Task: estimate the LAK result for Mn₃Fe₃Sn₂ (P-6m2) (ε_biax = +1% in the (0001) plane).
Answer: density of states within about 0.2 eV of the Fermi energy 0.731 states/eV per atom, spin polarisation near the Fermi level -39.33 % and largest local magnetic moment (spin contribution) 3.240 μ_B

Q: What does DFT-LDA give for FePtPdNi (Pmmm) (-1% uniaxial deformation along [010])?
A: The density of states within about 0.2 eV of the Fermi energy is 0.923 states/eV per atom, the avg. Fermi velocity vF is 3.036 10⁵ m/s, the spin polarisation near the Fermi level is -55.16 % and the largest local magnetic moment (spin contribution) is 3.112 μ_B.

Q: What does GGA-PBEsol give for LiOsCa₂O₆ (Fm-3m) (under 12 GPa pressure)?
A: The density of states within about 0.2 eV of the Fermi energy is 0.364 states/eV per atom.

Q: What does PW91 give for Mn6ZnGeC2 (P4/mmm) (+6.75% shear strain between [100] and [001])?
A: The density of states within about 0.2 eV of the Fermi energy is 0.729 states/eV per atom, the spin polarisation near the Fermi level is -40.35 % and the largest local magnetic moment (spin contribution) is 2.354 μ_B.

Q: What does DFT-LDA give for 1T-platinum(IV) selenide (ε_biax = +1% in the (0001) plane)?
A: The density of states within about 0.2 eV of the Fermi energy is 0.248 states/eV per atom, the strain energy is 2.529 meV/atom and the mean biaxial stress (tension positive) is 2.086 GPa.

Q: What does r²SCAN give for TaPbSe₂ (P-6m2) (-3% uniaxial deformation along [11-20])?
A: The density of states within about 0.2 eV of the Fermi energy is 0.346 states/eV per atom and the avg. Fermi velocity vF is 5.344 10⁵ m/s.

Q: What does r²SCAN give for ScP₂S₄I (P4/mmm) (under 1.5 GPa pressure)?
A: The density of states within about 0.2 eV of the Fermi energy is 0.263 states/eV per atom.

Task: estimate the GGA-PBE result for ZrTiGe₂ (Pmn2₁).
Answer: density of states within about 0.2 eV of the Fermi energy 0.298 states/eV per atom

Task: estimate the PBE+D3(BJ) result for AuCuSn8 (C222) (-1% uniaxial strain along [010]).
Answer: density of states within about 0.2 eV of the Fermi energy 0.430 states/eV per atom, strain energy 0.437 meV/atom and tension-positive uniaxial stress -0.354 GPa

Task: estimate the rev-vdW-DF2 result for TaNbS₂Te₂ (P3m1).
Answer: density of states within about 0.2 eV of the Fermi energy 1.070 states/eV per atom

Task: estimate the AM05 result for HfNbCrN3 (P3m1) (+2% uniaxial strain along [0001]).
Answer: density of states within about 0.2 eV of the Fermi energy 0.356 states/eV per atom, spin polarisation near the Fermi level -6.66 % and largest local magnetic moment (spin contribution) 2.261 μ_B

Task: estimate the GGA-PBEsol result for Fe3PtNi4 (P4/mmm).
Answer: density of states within about 0.2 eV of the Fermi energy 0.761 states/eV per atom, spin polarisation near the Fermi level -55.15 % and largest local magnetic moment (spin contribution) 2.795 μ_B